{"formula": "AlZr₆N₄", "sg": "Cmcm, no. 63", "xc": "r²SCAN", "cell volume per atom [Å³/atom]": 14.4}
{"formula": "SrZr₂N₃", "sg": "P-3m1, no. 164", "xc": "r²SCAN", "modulus of elasticity in shear [GPa]": 134, "Young modulus [GPa]": 326}